crystal & space group & system & method & calculated minimum direct band gap [eV] \\
\hline
SrTi3O7 & P21/m & +2% uniaxial strain along [100], other dimensions held & GW (G0W0@HSE06) & 5.085 \\